r²SCAN gives the (21-31) surface of GaCu6Pd12 (R-3, rhombohedral) a work function Φ of 4.90 eV.